Simulation summary

phonons alone in r2SCAN, at 300 K gives LiTi3N4 in Cmmm (spin-orbit: if heavy) a ρph(300 K) of 21.43 uOhm cm and an electronic mean free path ℓ at room temperature from r²SCAN, with any spin–orbit coupling correction included of 7.4 nm.
phonons alone in r2SCAN, at 300 K predicts that AlNi2Zn in Fm-3m, #225 (spin-orbit: if heavy) has a ρph(300 K) of 6.07 uOhm cm and an electronic mean free path ℓ at room temperature from r²SCAN, with any spin–orbit coupling correction included of 15.0 nm.